{"formula": "Ag₂Cu", "sg": "P4/mmm, tetragonal", "xc": "PBEsol", "volume per atom [Å³ per atom]": 14.9}